Computed values

compound & space group & method & bulk modulus B [GPa] \\
\hline
NaLaSe2 & P-3m1, no. 164 & PET-OMAD-S (machine-learned potential) & 32 \\
InGaAlN3 & P63mc, no. 186 & PBEsol & 169 \\